EAM (force field) gives PtPdNi2 (#160) a wavenumber of the lowest-lying optical phonon at the Brillouin zone centre (negative if imaginary) of 55.07 cm-1.
GGA-PBEsol gives YZr2Zn (P4mm) a wavenumber of the lowest-lying optical phonon at the Brillouin zone centre (negative if imaginary) of 97.52 cm-1.
PET-MAD-S 1.6 (machine-learned potential) predicts that SrCaZnAs2 (#36) has a wavenumber of the lowest-lying optical phonon at the Brillouin zone centre (negative if imaginary) of 79.95 cm-1.
GGA-PBEsol gives Ta3W3Mo2 (#71) a wavenumber of the lowest-lying optical phonon at the Brillouin zone centre (negative if imaginary) of 90.08 cm-1.